{"formula": "Se4SnTi", "sg": "C2/m", "case": "nanosheet, 1-layer", "xc": "rVV10", "remark": "doubtful: the cells may differ in a second way, such as a distortion that only some of them made, so their differences needn't come from the stated change", "work function [eV]": 5.86}
{"formula": "CoFe", "sg": "Pm-3m", "case": "(110)-oriented surface, d_slab = 9.9 Å", "xc": "TM", "work function [eV]": 5.00}
{"formula": "FeHf4", "case": "(100)-oriented slab, ca. 12 Å thick", "xc": "v2-sregTM", "work function [eV]": 3.72}
{"formula": "GdCrO4", "sg": "I41/amd", "case": "(110) surface, 7.6 Å film", "xc": "DFT-PBEsol", "work function [eV]": 4.62}
{"formula": "AuBi", "case": "(001)-oriented slab, thickness of about 12 Å, with substitution of the outermost Au by Ag", "xc": "DFT (r2SCAN)", "remark": "doubtful", "work function [eV]": 4.43}
{"formula": "La8PdSn2", "case": "(001)-oriented slab, ~13 Å thick, indexed on the ordered crystal's axes", "xc": "DFT (r2SCAN)", "work function [eV]": 2.93}
{"formula": "CGa2Mn2Sc2", "sg": "C2/m", "case": "(100)-oriented surface, d_slab = 8.7 Å", "xc": "r2SCAN+rVV10", "work function [eV]": 4.12}
{"formula": "Ge2Ni2Zr", "sg": "P4/nmm", "case": "(100)-oriented surface, d_slab = 5.7 Å", "xc": "r2SCAN+rVV10", "work function [eV]": 4.38}
{"formula": "NiTi", "sg": "P21/m", "case": "(100)-oriented surface, d_slab = 8.4 Å", "xc": "DFT (LDA)", "work function [eV]": 3.44}
{"formula": "Co2Sn3", "sg": "P63/mmc", "case": "(0001)-oriented surface, d_slab = 6.3 Å", "xc": "hybrid DFT (HSE06)", "remark": "doubtful: the k-mesh, or the interpolation on it, may be too coarse", "work function [eV]": 4.16}
{"formula": "Ag2Al4CuIr", "sg": "P3m1", "case": "(11-20)-oriented surface, d_slab = 10.5 Å", "xc": "DFT (LDA)", "remark": "doubtful: the cells may differ in a second way, such as a distortion that only some of them made, so their differences needn't come from the stated change", "work function [eV]": 4.79}
{"formula": "HfMgSc2", "sg": "P4/mmm", "case": "(110)-oriented surface, d_slab = 9.0 Å", "xc": "WC", "work function [eV]": 2.72}
{"formula": "Co3Ni", "sg": "I4/mmm", "case": "(100)-oriented surface, d_slab = 5.2 Å", "xc": "DFT (r2SCAN)", "work function [eV]": 4.60}
{"formula": "Ni5Ti", "case": "(010)-oriented slab, thickness of about 10 Å, with substitution of the outermost Ni by Cu", "xc": "DFT-PBEsol", "work function [eV]": 4.63}
{"formula": "MnTiW2", "case": "(110)-oriented slab, thickness of about 9 Å, with substitution of the outermost Ti by Nb", "xc": "DFT (r2SCAN)", "remark": "doubtful", "work function [eV]": 4.76}
{"formula": "ClS3Se8Zr6", "case": "nanosheet, dopants far apart", "xc": "hybrid DFT (HSE06)", "remark": "doubtful", "work function [eV]": 5.07}